RhFe$_{4}$Zr$_{5}$ (space group P4/mmm, tetragonal) by PBEsol+DMFT → max. long-lived d moment (PM state) 0.459 μB, max. instantaneous d moment 1.740 μB, quasiparticle mass enhancement 1.502
ordered Ba$_{0.5}$Sr$_{0.5}$ZnSi$_{0.5}$Sn$_{0.5}$(11-20) (space group P3m1, trigonal), 6.7 Å film by r2SCAN+SOC → workfunction 3.48 eV
HgSbTeI (space group Cm) by DFT (PBEsol) → theoretical E$_{g}$^dir 1.038 eV
GaInAuCa (space group Cmc2$_{1}$, orthorhombic) by PET-OMat-S (machine-learned potential) → V/N 22.4 A^3/atom
Hf$_{2}$Sc$_{2}$N$_{3}$(001) (space group C2/m, monoclinic), 10.8 Å film by HISS (remark: doubtful: it includes the strain energy of another functional's geometry) → specific surface energy 1.77 J m-2
Ca8Zn3CdSi4 (space group Pm-3m) by PET-OMat-S (machine-learned potential) → G$_{Hill}$ 28.57 GPa, modulus of elasticity (Hill average) 68.69 GPa, max. Γ phonon freq. (computed cell) 222.6 cm⁻¹, E$_{mix}$ (ref. Ca$_{2}$ZnSi and Ca$_{2}$CdSi, both Fm-3m) 0.622 meV atom⁻¹, Poisson's ratio (Hill) 0.202, longitudinal sound velocity v$_{l}$ (polycrystalline) 4.914 km/s
NbCl$_{2}$I$_{2}$ (space group Immm, orthorhombic), neutral I-on-Cl antisite (ICl), 40-atom cell, from the pure elements by r2SCAN+D3(BJ) → defect formation energy 1.15 eV
BiAuCa$_{2}$ (space group Fm-3m, cubic) by HSE12 (remark: doubtful: the gap is so narrow that the bands may be crossed or inverted) → theoretical band gap 0.04 eV
Pt$_{3}$CaP (space group I4mm, tetragonal), neutral P vacancy defect (VP), 25-atom cell, from the pure elements by HSE06 hybrid DFT (remark: doubtful: it includes the strain energy of another functional's geometry) → defect formation energy 2.45 eV
SnIn$_{2}$MgO$_{6}$ (space group R3, rhombohedral), neutral Mg-on-In antisite (MgIn) (site 2 of 2), 40-atom cell, from the pure elements by MACE-MPA-0 (machine-learned potential) → defect formation energy -1.45 eV
mercuric fluoride(110) (space group Fm-3m, cubic), 9.8 Å film by r2SCAN meta-GGA → E$_{vac}$ − E$_{CBM}$ 5.97 eV
orthorhombic perovskite CoNaF$_{3}$(100), 5.6 Å film by DFT (PBEsol) (remark: not the ground state) → ionisation energy 4.61 eV
Ga$_{5}$AuTi$_{6}$ (space group Immm, orthorhombic) by HSE06 hybrid DFT (remark: doubtful: it includes the strain energy of another functional's geometry) → formation enthalpy -0.51 eV atom⁻¹
Al$_{2}$AgSrSi(100) (space group Imm2, orthorhombic), 6.3 Å film by r2SCAN+SOC → specific surface energy 1.09 J m-2
Ca2Mg3Y (space group P4/mmm) by DFT-LDA (remark: doubtful: it includes the strain energy of another functional's geometry) → formation enthalpy -0.07 eV atom⁻¹
H$_{8}$N$_{2}$ClF (space group F-43m, cubic) by DFT (PBEsol) → V/N 7.5 A^3/atom
LaAt$_{3}$ (space group Cmcm, orthorhombic) by rVV10 → theoretical band gap 1.36 eV
VAg$_{2}$LiS$_{3}$Se (space group Cm, monoclinic) by DFT (PBEsol) (remark: doubtful) → electron effective mass 2.42 mₑ
HfIn$_{2}$MgO$_{6}$ (space group R3, rhombohedral), neutral H interstitial defect (H$_{i}$), 40-atom cell, from the pure elements by optB86b-vdW (remark: doubtful: it includes the strain energy of another functional's geometry) → defect formation energy 1.48 eV
CeNi2Si2 (space group I4/mmm), neutral Ce vacancy, 25-atom cell by r2SCAN+rVV10 → density of states within about 0.4 eV of the Fermi energy 1.382 states/eV per atom
Ca8PdAu5 (space group I-4), neutral Au vacancy (site 1 of 2), 28-atom cell, from the pure elements by r2SCAN meta-GGA → defect formation energy 1.68 eV
NbHf$_{4}$C$_{2}$N$_{3}$(010) (space group Cm, monoclinic), 4.5 Å film by DFT (PBEsol) → density of states within about 0.2 eV of the Fermi energy 0.395 states/eV per atom
InRh$_{2}$Fe(110) (space group Fm-3m, cubic), 6.5 Å film by HSE12s → theoretical band gap 0.00 eV
Ca2Ir5B4 (space group Fmmm), neutral Ir vacancy (site 3 of 3), 44-atom cell by HISS → density of states within about 0.4 eV of the Fermi energy 0.227 states/eV per atom
Al$_{3}$PtHf$_{3}$Ge$_{2}$(10-10) (space group P-62m, hexagonal), 5.9 Å film by HSE06 hybrid DFT → theoretical band gap 0.00 eV
CoMn (space group Pmma, orthorhombic) by HSE06 hybrid DFT → density of states within about 0.2 eV of the Fermi energy 0.446 states/eV per atom, average Fermi velocity 5.622 10⁵ m/s
Na4SiCN4 (space group C2/m) by DFT (PBEsol) (remark: doubtful) → low-frequency dielectric constant 9.6
In$_{6}$Mn$_{3}$Zr (space group Pm, monoclinic) by r2SCAN meta-GGA → V/N 20.6 A^3/atom
C11b AlCr$_{2}$, Ir substitutional on Al (IrAl), 1 in 9 by DFT (PBEsol) → density of states within about 0.4 eV of the Fermi energy 0.856 states/eV per atom
GaYI$_{2}$Cl$_{2}$ (space group P-1, triclinic) by DFT-LDA → formation enthalpy -1.66 eV atom⁻¹
PtIrLa$_{3}$ (space group C2/m, monoclinic) by DFT (PBEsol) (remark: without LO-TO splitting) → highest optical phonon frequency at Γ 159 cm⁻¹
InPd$_{2}$Hf, (110)-oriented film, about 10 Å thick, with Al for the outermost In by HSE06 hybrid DFT → density of states within about 0.2 eV of the Fermi energy 0.439 states/eV per atom